Relaxed structures from a DFT study of these cases:
- a regular As-As bond with added 2 F near the interface of Al2O3 on As-terminated In0.5Ga0.5As(001)
- a regular As-As bond near the interface of Al2O3 on As-terminated In0.5Ga0.5As(001)

They can include metastable forms and reference structures, such as a clean host or a free molecule. Learned potentials proposed many of the starting structures, and made any amorphous part.

A periodic cell (Al58As56F2Ga24H4In24O81, charge +1, net moment 1 μB), relaxed in r2SCAN:
249
Lattice="11.849 0 0 0 11.7451 0 -0.5169 -0.4714 31.2563" pbc="T T T"
As 0.923 0.735 0.242
As 7.959 2.115 0.21
As 4.166 4.736 0.215
As 8.125 7.757 0.273
As 10.664 4.862 0.413
H 5.272 5.764 0.4
As 0.689 6.524 0.506
As 9.614 9.717 0.644
As 3.481 9.375 0.662
In 11.816 2.774 1.559
In 5.81 8.743 1.559
Ga 2.661 11.491 1.615
Ga 8.538 0.032 1.73
In 5.749 2.958 1.669
Ga 2.642 5.739 1.906
Ga 9.022 5.957 1.873
In 11.709 8.63 1.887
As 4.127 1.328 3.007
As 10.095 1.408 3.108
As 7.404 4.43 3.117
As 4.205 7.212 3.189
As 7.272 10.197 3.208
As 1.439 4.127 3.293
As 1.408 10.15 3.312
As 10.156 7.306 3.523
In 5.672 -0.059 4.631
Ga 8.706 2.847 4.575
Ga 2.869 2.738 4.667
In 5.735 5.734 4.69
Ga 2.823 8.656 4.673
In 11.596 11.636 4.663
In 11.74 5.652 4.766
Ga 8.664 8.77 4.759
As 1.441 1.306 6.121
As 7.338 1.377 6.08
As 4.141 10.175 6.139
As 4.189 4.215 6.161
As 10.047 4.238 6.159
As 1.476 7.191 6.162
As 7.315 7.236 6.165
As 10.044 10.198 6.2
Ga 8.681 -0.069 7.596
In 5.787 2.791 7.638
In 11.697 2.78 7.59
Ga 2.82 5.71 7.588
Ga 8.702 5.756 7.599
In 5.737 8.722 7.617
In 11.663 8.652 7.579
Ga 2.774 11.602 7.618
As 4.171 7.183 9.046
As 4.166 1.327 9.097
As 10.071 1.346 9.07
As 1.431 4.277 9.057
As 7.361 4.293 9.103
As 10.074 7.198 9.095
As 1.389 10.126 9.061
As 7.347 10.191 9.08
In 11.642 -0.151 10.527
Ga 2.806 2.834 10.513
Ga 8.751 2.83 10.535
Ga 2.755 8.612 10.452
Ga 8.701 8.706 10.524
In 5.786 -0.102 10.586
In 11.647 5.676 10.553
In 5.758 5.766 10.563
As 1.376 1.398 11.925
As 4.117 10.084 11.872
As 7.424 1.391 12.049
As 4.183 4.276 12.042
As 1.437 7.135 11.974
As 7.375 7.226 12.039
As 10.07 10.127 12.038
As 10.083 4.217 12.097
Ga 2.772 -0.125 13.222
In -0.165 8.589 13.411
In 5.657 8.645 13.4
Ga 8.836 -0.046 13.516
In 5.874 2.905 13.527
Ga 2.753 5.68 13.501
Ga 8.714 5.736 13.506
In -0.154 2.738 13.588
As 4.144 1.312 14.653
As 1.387 10.229 14.659
As 7.056 10.453 14.715
As 10.227 7.03 14.932
As 4.07 7.23 14.962
As 1.461 4.171 15.087
As 7.402 4.402 15.133
As 10.174 1.271 15.194
Ga 2.787 8.962 16.172
Ga 2.877 2.528 16.287
In 5.476 -0.019 16.427
In 5.436 5.624 16.485
In -0.11 11.275 16.533
Ga 8.794 2.878 16.572
In -0.179 5.571 16.558
As 7.185 9.012 16.578
Ga 9.417 8.287 16.861
As 1.065 7.737 17.495
H 8.36 0.221 17.733
As 2.056 0.556 17.748
As 7.325 1.327 17.807
As 4.576 3.494 17.755
As 3.711 10.449 17.894
F 8.409 6.772 17.996
As 10.062 4.338 18.23
As 11.161 9.286 18.227
F 5.135 7.661 18.379
H 1.719 7.499 18.842
Al 3.015 3.959 19.44
O 1.39 4.619 19.748
Al 8.623 6.023 19.673
Al 6.157 7.935 19.699
O 9.609 11.348 19.697
Al -0.141 3.623 19.843
O 0.034 1.821 19.937
O 6.797 6.254 19.908
O 6.771 9.566 20.001
Al 1.639 0.986 20.115
O 4.55 0.36 20.34
Al 7.463 1.666 20.272
O 9.304 7.49 20.283
Al 8.32 10.484 20.445
Al 10.402 0.914 20.464
O 9.16 2.21 20.502
O 2.768 2.441 20.49
O 3.793 5.16 20.564
O 6.083 2.738 20.721
Al 5.633 10.85 20.738
Al 4.476 1.963 20.808
O 7.181 0.042 20.982
Al 2.062 5.821 21.031
Al 5.39 5.851 20.966
O 5.136 7.603 21.153
O 1.286 -0.171 21.337
O 8.696 4.947 21.378
O 2.513 7.489 21.415
O 11.155 3.796 21.546
O 0.309 6.356 21.649
Al 9.945 8.185 21.683
Al 9.328 3.346 21.901
O -0.26 8.914 21.928
O 9.103 9.783 21.867
Al 3.873 8.445 22.132
O 4.708 10.088 22.081
O 10.568 0.614 22.239
O 6.236 5.145 22.372
Al 1.037 7.797 22.439
Al 0.726 10.378 22.421
O 4.357 2.702 22.495
Al 6.17 3.338 22.459
O 1.958 4.763 22.504
O 7.79 2.537 22.579
Al 0.147 4.925 22.625
Al 7.986 5.821 22.768
Al 2.709 3.26 22.902
O 9.21 7.138 22.982
O 2.071 9.348 22.998
Al 9.755 10.765 23.192
Al 11.412 1.786 23.301
O 1.235 2.413 23.323
O 10.1 2.948 23.595
Al 4.803 11.02 23.636
O 5.911 0.801 23.719
O 4.028 7.715 23.787
O 11.437 10.666 23.849
O 8.515 -0.016 23.995
Al 7.534 1.457 23.967
O 3.565 0.549 24.171
O 1.161 7.362 24.162
O 6.103 3.239 24.29
O 8.357 4.804 24.252
O 11.437 5.134 24.315
O 7.03 6.879 24.37
O 6.142 10.05 24.401
Al 4.668 1.985 24.465
O 9.028 9.363 24.52
Al 8.751 7.633 24.641
Al 2.567 8.572 24.645
O 3.203 3.309 24.668
Al 9.951 4.231 24.841
Al 5.32 7.176 24.842
O 3.767 9.984 24.889
O -0.053 1.359 24.998
Al 6.691 4.791 25.027
Al 7.746 10.43 24.979
Al 1.481 2.356 25.255
O 5.035 5.482 25.301
Al -0.141 -0.327 25.419
Al 0.756 6.097 25.353
Al 3.03 -0.288 25.714
O 7.914 1.679 25.755
Al 3.562 4.627 25.858
O 1.365 10.725 25.949
O 2.413 5.893 25.964
O 9.557 6.938 25.981
Al 5.338 9.869 26.026
O 2.451 1.299 26.323
O 4.952 2.025 26.272
O 0.947 3.651 26.272
O 5.314 8.114 26.347
O 9.864 3.439 26.411
O 2.243 8.433 26.388
O 10.304 0.014 26.488
Al 9.533 1.653 26.58
O 7.134 10.252 26.615
Al 6.588 2.416 26.694
O 6.868 4.179 26.677
O 0.263 6.716 26.945
O 4.438 11.139 26.903
Al 10.546 7.56 27.272
O 11.142 9.252 27.281
Al 1.134 9.552 27.386
O 3.47 3.857 27.487
Al 2.116 6.966 27.524
Al 3.504 2.042 27.564
Al 1.106 3.657 28.007
Al 10.623 10.823 28.012
Al 5.197 7.631 28.077
O 9.387 1.933 28.346
Al 9.693 3.713 28.263
Al 6.769 4.877 28.299
O 3.831 6.528 28.261
Al 7.706 10.019 28.283
O 6.913 2.05 28.361
O 6.596 6.609 28.44
O 8.442 8.467 28.374
O 0.465 11.133 28.387
O 1.853 2.133 28.653
O 11.342 4.107 28.687
O 8.469 4.914 28.747
O 1.672 5.308 28.721
O 1.757 8.445 28.713
O 9.054 11.124 28.742
Al 4.759 11.232 28.672
O 4.702 9.171 28.811
O 4.469 1.35 28.918
O 10.331 6.765 28.871
Al 3.63 4.898 28.998
O 6.556 11.184 29.02
Al 8.443 6.863 29.116
Al 8 0.829 29.174
O 5.441 4.116 29.173
O 2.975 11.048 29.196
Al 1.549 0.464 29.369
Al -0.102 5.735 29.361
Al 3.055 9.286 29.61
Al 5.707 2.38 29.658
H 9.528 9.434 30.471

A periodic cell (Al58As56F2Ga24H4In24O81, charge +2), relaxed in r2SCAN:
249
Lattice="11.849 0 0 0 11.7451 0 -0.5169 -0.4714 31.2563" pbc="T T T"
As 7.963 2.121 0.156
As 4.174 4.744 0.186
As 0.943 0.723 0.295
As 10.67 4.864 0.34
As 0.677 6.537 0.293
As 8.201 7.808 0.26
H 5.257 5.799 0.352
As 9.694 9.767 0.621
As 3.649 9.546 0.782
In 6.001 8.841 1.525
In -0.016 2.824 1.56
In 5.78 3.003 1.612
Ga 8.588 0.08 1.702
Ga 2.578 5.769 1.775
In 11.796 8.604 1.8
Ga 2.664 11.606 1.771
Ga 9.095 5.963 1.859
As 4.192 1.41 3.037
As 4.13 7.33 3.028
As 10.109 1.474 3.097
As 7.428 4.482 3.069
As 7.362 10.268 3.238
As 1.464 4.192 3.267
As 1.387 10.17 3.324
As 10.22 7.354 3.48
In 5.723 -0.007 4.648
Ga 8.729 2.916 4.577
In 5.772 5.854 4.592
In 11.611 -0.035 4.662
Ga 2.909 2.828 4.663
Ga 2.843 8.714 4.673
In -0.069 5.712 4.762
Ga 8.754 8.816 4.761
As 1.497 1.363 6.1
As 7.39 1.436 6.083
As 4.251 4.326 6.109
As 10.096 4.287 6.149
As 7.368 7.285 6.129
As 4.191 10.215 6.127
As 1.526 7.237 6.163
As 10.106 10.251 6.211
Ga 2.836 -0.086 7.612
Ga 8.742 -0.014 7.607
In -0.091 2.833 7.586
In 5.844 2.883 7.622
Ga 2.886 5.773 7.595
Ga 8.757 5.798 7.602
In -0.114 8.713 7.595
In 5.809 8.772 7.606
As 1.504 4.325 9.047
As 4.259 7.231 9.044
As 4.237 1.391 9.076
As 10.146 1.395 9.071
As 7.434 4.336 9.115
As 10.146 7.241 9.09
As 1.472 10.18 9.07
As 7.416 10.235 9.075
In -0.125 -0.093 10.539
Ga 2.881 2.886 10.517
Ga 2.855 8.667 10.46
Ga 8.778 8.75 10.526
In 5.867 -0.045 10.577
Ga 8.833 2.864 10.558
In -0.111 5.73 10.563
In 5.832 5.814 10.584
As 1.461 1.452 11.937
As 4.218 10.141 11.883
As 1.576 7.159 11.976
As 7.457 7.28 12.045
As 10.158 10.164 12.035
As 7.509 1.41 12.066
As 4.266 4.308 12.053
As 10.17 4.272 12.098
Ga 2.87 -0.065 13.234
In -0.026 8.641 13.367
In 5.712 8.657 13.431
Ga 8.914 -0.042 13.544
In 5.967 2.942 13.533
Ga 8.792 5.784 13.513
In -0.07 2.794 13.602
Ga 2.883 5.715 13.563
As 4.259 1.344 14.678
As 1.519 10.253 14.659
As 7.181 10.381 14.788
As 10.389 7.06 14.888
As 1.558 4.207 15.115
As 7.489 4.426 15.116
As 4.242 7.202 15.064
As 10.262 1.302 15.191
Ga 2.925 8.975 16.17
Ga 3.02 2.592 16.325
In 5.59 -0.023 16.438
In 0.054 11.372 16.511
Ga 8.893 2.932 16.556
In -0.07 5.62 16.609
Ga 9.672 8.552 16.65
In 5.778 5.752 16.713
As 7.351 8.92 16.654
As 1.186 7.796 17.503
H 8.429 0.294 17.745
As 2.18 0.618 17.779
As 7.388 1.394 17.782
As 4.623 3.596 17.856
As 3.81 10.476 17.909
F 7.692 6.101 18.078
As 10.117 4.384 18.213
As 11.292 9.372 18.204
F 5.232 7.551 18.466
H 1.819 7.574 18.86
Al 2.987 4.009 19.493
Al 8.489 5.906 19.689
O 9.564 11.306 19.688
O 1.346 4.636 19.792
O 0.019 1.79 19.931
Al -0.165 3.599 19.863
Al 6.079 7.943 19.882
Al 1.64 0.983 20.142
O 9.301 7.386 20.113
O 6.679 9.574 20.061
Al 7.44 1.672 20.247
O 4.465 0.402 20.344
O 6.792 6.366 20.336
Al 8.238 10.497 20.433
Al 10.388 0.859 20.45
O 9.148 2.157 20.503
O 2.714 2.488 20.58
O 6.084 2.75 20.738
O 3.726 5.175 20.673
Al 5.532 10.876 20.739
Al 4.46 2.017 20.776
O 7.106 0.059 20.951
Al 1.963 5.813 21.102
Al 5.267 5.898 21.169
O 4.946 7.644 21.242
O 1.259 -0.219 21.314
O 8.634 4.819 21.309
O 2.358 7.486 21.466
O 11.122 3.742 21.569
Al 9.858 8.114 21.552
O 0.192 6.3 21.752
O 9.021 9.713 21.809
Al 9.309 3.264 21.91
O -0.36 8.879 21.898
O 4.581 10.122 22.081
O 10.558 0.545 22.222
Al 3.682 8.499 22.191
Al 0.638 10.35 22.387
O 4.347 2.676 22.506
Al 6.144 3.276 22.498
O 6.16 5.093 22.502
Al 0.892 7.761 22.512
O 7.767 2.485 22.603
O 1.909 4.748 22.563
Al 7.927 5.736 22.643
Al 0.103 4.841 22.701
Al 2.667 3.211 22.838
O 9.057 7.104 22.871
O 1.979 9.331 23.022
Al 9.69 10.629 23.184
Al 11.383 1.728 23.282
O 1.186 2.391 23.284
O 10.073 2.893 23.611
Al 4.729 11.01 23.639
O 5.866 0.761 23.729
O 3.895 7.704 23.831
O 11.368 10.579 23.849
O 8.463 -0.105 23.963
Al 7.508 1.38 23.96
O 3.507 0.529 24.188
O 8.32 4.808 24.189
O 6.074 3.198 24.334
O 0.987 7.419 24.268
O 11.377 5.099 24.381
O 6.052 9.993 24.38
Al 4.621 1.961 24.465
O 6.933 6.83 24.496
O 8.946 9.277 24.466
O 3.139 3.253 24.647
Al 8.679 7.536 24.584
Al 2.453 8.576 24.697
Al 9.876 4.195 24.835
Al 5.2 7.157 24.874
O 3.692 9.963 24.908
Al 7.669 10.348 24.926
O -0.039 1.276 24.954
Al 6.611 4.843 24.96
Al 1.466 2.3 25.232
O 4.906 5.454 25.277
Al -0.177 11.354 25.398
Al 0.591 6.139 25.459
Al 2.976 -0.318 25.734
O 7.901 1.639 25.728
Al 3.435 4.598 25.824
O 9.615 6.935 25.899
O 2.276 5.865 25.987
Al 5.272 9.841 26.019
O 1.318 10.661 25.967
O 4.922 1.963 26.266
O 0.92 3.555 26.288
O 2.409 1.251 26.35
O 9.798 3.42 26.41
O 5.224 8.1 26.379
O 2.18 8.386 26.448
O 10.303 0.013 26.491
Al 9.502 1.635 26.571
Al 6.56 2.437 26.604
O 6.824 4.21 26.62
O 7.087 10.207 26.576
O 4.377 11.079 26.938
O 0.165 6.664 27.171
Al 10.29 7.675 27.337
O 11.111 9.265 27.315
O 3.456 3.811 27.449
Al 1.098 9.516 27.442
Al 3.503 2 27.545
Al 2.124 6.924 27.56
Al 1.085 3.583 28.015
Al 10.633 10.858 28.021
Al 5.161 7.61 28.096
O 8.514 8.408 28.194
Al 7.719 9.979 28.212
O 9.381 1.898 28.348
O 6.9 2.026 28.28
Al 9.659 3.691 28.267
Al 6.733 4.868 28.25
O 3.821 6.489 28.264
O 0.475 11.111 28.436
O 6.579 6.611 28.455
O 11.316 4.121 28.626
O 1.857 2.095 28.693
O 8.415 4.879 28.738
O 1.704 5.237 28.686
O 9.039 11.088 28.719
Al 4.748 11.193 28.692
O 1.75 8.41 28.783
O 4.464 1.31 28.914
O 10.206 6.756 28.884
O 4.684 9.121 28.882
Al 3.608 4.839 28.96
Al -0.098 5.834 29.008
O 6.559 11.125 28.988
Al 7.974 0.802 29.121
O 5.422 4.087 29.132
Al 8.385 6.831 29.111
O 2.984 11.008 29.289
Al 1.568 0.439 29.414
Al 5.718 2.356 29.591
Al 3.047 9.243 29.664
H 9.567 9.487 30.437

A periodic cell (Al58As56F2Ga24H4In24O81, charge +2), relaxed in r2SCAN:
249
Lattice="11.849 0 0 0 11.7451 0 -0.5169 -0.4714 31.2563" pbc="T T T"
As 7.973 2.108 0.202
As 4.173 4.727 0.202
As 0.928 0.724 0.26
As 10.649 4.84 0.343
As 0.669 6.506 0.328
As 8.15 7.789 0.259
H 5.266 5.766 0.404
As 9.649 9.735 0.638
As 3.543 9.463 0.729
In 5.882 8.785 1.546
In 11.8 2.788 1.554
In 5.751 2.964 1.64
Ga 8.551 0.042 1.72
Ga 2.64 11.547 1.709
Ga 2.575 5.743 1.806
Ga 9.051 5.942 1.844
In 11.759 8.576 1.807
As 4.138 1.361 3.025
As 10.084 1.43 3.103
As 7.399 4.447 3.083
As 4.138 7.248 3.098
As 7.293 10.225 3.22
As 1.426 4.154 3.264
As 1.365 10.14 3.309
As 10.17 7.322 3.479
In 5.668 -0.049 4.639
Ga 8.692 2.873 4.567
In 5.722 5.776 4.622
Ga 2.856 2.776 4.655
In 11.728 5.669 4.748
Ga 2.803 8.666 4.66
Ga 8.682 8.778 4.742
In 11.574 11.652 4.655
As 1.434 1.324 6.097
As 7.332 1.4 6.073
As 4.183 4.264 6.124
As 10.039 4.257 6.146
As 7.301 7.252 6.128
As 4.129 10.179 6.124
As 1.464 7.201 6.152
As 10.033 10.214 6.194
Ga 8.674 -0.051 7.593
In 5.776 2.828 7.614
In 11.691 2.793 7.574
Ga 2.81 5.728 7.581
Ga 8.685 5.773 7.579
In 5.728 8.726 7.602
In 11.651 8.668 7.565
Ga 2.766 11.619 7.598
As 1.42 4.29 9.045
As 4.162 7.191 9.044
As 1.377 10.142 9.039
As 4.156 1.353 9.07
As 10.07 1.366 9.064
As 7.353 4.315 9.088
As 10.059 7.213 9.076
As 7.332 10.205 9.063
Ga 2.726 8.62 10.433
In 11.65 -0.131 10.52
Ga 2.795 2.845 10.502
Ga 8.748 2.857 10.521
In 11.632 5.691 10.538
Ga 8.688 8.725 10.507
In 5.776 -0.079 10.563
In 5.743 5.769 10.567
As 4.087 10.109 11.831
As 1.376 1.417 11.933
As 7.416 1.418 12.021
As 4.168 4.27 12.047
As 1.413 7.145 11.971
As 7.365 7.243 12.027
As 10.068 10.141 12.014
As 10.069 4.245 12.093
Ga 2.764 -0.124 13.225
In 5.582 8.628 13.345
In -0.198 8.591 13.415
Ga 8.853 -0.004 13.472
In 5.866 2.896 13.532
Ga 2.726 5.675 13.493
Ga 8.695 5.755 13.511
In -0.167 2.76 13.582
As 1.365 10.234 14.647
As 7.062 10.441 14.592
As 4.195 1.246 14.677
As 10.175 7.065 14.959
As 4.037 7.227 14.956
As 1.462 4.162 15.093
As 7.385 4.409 15.13
As 10.161 1.29 15.184
Ga 2.751 8.959 16.166
Ga 2.904 2.505 16.287
In 5.524 -0.112 16.492
In 5.422 5.631 16.478
As 7.106 9.027 16.453
In -0.125 11.291 16.521
Ga 8.779 2.891 16.572
In -0.203 5.578 16.551
Ga 9.351 8.34 16.9
As 1.022 7.75 17.493
H 8.403 0.242 17.75
As 2.045 0.557 17.746
As 7.341 1.32 17.822
As 4.573 3.504 17.762
As 3.666 10.431 17.907
F 8.368 6.823 18
As 10.052 4.345 18.238
As 11.134 9.32 18.231
F 5.186 7.692 18.365
H 1.673 7.51 18.841
Al 3.008 3.963 19.453
Al 8.617 6.019 19.669
Al 6.158 7.932 19.725
O 9.609 11.343 19.704
O 1.383 4.621 19.772
O 0.034 1.824 19.944
Al -0.149 3.628 19.868
O 6.795 6.253 19.933
O 6.771 9.564 20.006
Al 1.637 0.986 20.118
O 4.558 0.351 20.332
Al 7.469 1.663 20.298
O 9.321 7.475 20.275
Al 10.408 0.906 20.471
O 9.169 2.203 20.512
O 2.772 2.435 20.484
Al 8.321 10.481 20.455
O 3.787 5.157 20.58
O 6.083 2.733 20.726
Al 4.478 1.954 20.809
Al 5.636 10.845 20.755
O 7.184 0.035 20.999
Al 5.382 5.847 20.985
Al 2.049 5.814 21.063
O 5.117 7.6 21.165
O 1.288 -0.183 21.333
O 8.698 4.924 21.369
O 2.49 7.48 21.448
O 11.162 3.786 21.577
O 0.296 6.334 21.711
Al 9.944 8.17 21.682
Al 9.337 3.333 21.915
O -0.263 8.9 21.932
O 9.104 9.77 21.868
O 4.695 10.083 22.088
O 10.577 0.601 22.245
Al 3.852 8.44 22.152
O 6.238 5.137 22.386
Al 0.726 10.365 22.418
O 4.358 2.686 22.499
Al 6.169 3.326 22.467
O 1.975 4.764 22.537
Al 1.015 7.781 22.489
O 7.791 2.523 22.58
Al 0.163 4.896 22.685
Al 7.995 5.788 22.755
Al 2.718 3.254 22.916
O 9.18 7.126 22.971
O 2.063 9.336 23.019
Al 9.765 10.752 23.19
Al 11.422 1.777 23.304
O 1.235 2.423 23.318
O 10.103 2.931 23.616
Al 4.798 11.011 23.643
O 5.917 0.787 23.724
O 4.004 7.707 23.809
O 11.439 10.642 23.853
O 8.518 -0.036 23.991
Al 7.545 1.441 23.969
O 3.567 0.536 24.185
O 8.358 4.793 24.25
O 1.095 7.396 24.238
O 6.1 3.236 24.297
O 11.44 5.122 24.374
O 7.019 6.848 24.43
O 6.133 10.028 24.396
Al 4.677 1.97 24.474
O 9.025 9.339 24.521
Al 8.753 7.607 24.64
O 3.205 3.284 24.681
Al 2.546 8.576 24.673
Al 9.942 4.216 24.862
Al 5.3 7.168 24.861
O 3.766 9.971 24.907
O -0.013 1.324 24.983
Al 6.673 4.808 25.018
Al 7.742 10.407 24.956
Al 1.502 2.327 25.264
O 4.997 5.475 25.303
Al -0.125 -0.352 25.418
Al 0.674 6.145 25.454
Al 3.038 -0.305 25.733
O 7.934 1.674 25.75
Al 3.521 4.623 25.859
O 9.643 6.939 25.944
O 2.354 5.881 25.998
Al 5.343 9.859 26.028
O 1.376 10.692 25.961
O 2.466 1.272 26.346
O 4.977 1.98 26.272
O 0.969 3.595 26.306
O 9.86 3.434 26.433
O 5.309 8.11 26.366
O 2.237 8.404 26.422
O 10.341 0.029 26.503
Al 9.545 1.655 26.593
O 7.145 10.239 26.599
Al 6.605 2.415 26.68
O 6.86 4.185 26.667
O 4.439 11.104 26.931
O 0.223 6.681 27.156
O 11.161 9.279 27.311
Al 10.37 7.676 27.353
Al 1.15 9.536 27.42
O 3.52 3.83 27.473
Al 3.544 2.018 27.562
Al 2.174 6.952 27.559
Al 1.131 3.61 28.034
Al 10.677 10.865 28.032
Al 5.215 7.626 28.091
O 8.557 8.426 28.224
Al 7.766 9.995 28.239
O 6.943 2.031 28.345
Al 9.71 3.705 28.299
Al 6.778 4.875 28.288
O 3.871 6.507 28.266
O 9.42 1.915 28.369
O 6.627 6.619 28.445
O 0.523 11.129 28.416
O 1.901 2.112 28.69
O 11.367 4.137 28.65
O 8.466 4.9 28.749
O 1.751 5.262 28.701
O 9.09 11.101 28.743
Al 4.796 11.209 28.692
O 1.797 8.43 28.754
O 4.508 1.327 28.921
O 10.267 6.773 28.902
O 4.728 9.146 28.857
Al 3.655 4.863 28.986
O 6.604 11.138 29.01
Al -0.045 5.844 29.055
Al 8.434 6.847 29.123
Al 8.022 0.806 29.17
O 5.467 4.105 29.175
O 3.025 11.033 29.262
Al 1.603 0.452 29.408
Al 5.744 2.368 29.645
Al 3.088 9.27 29.649
H 9.523 9.475 30.457
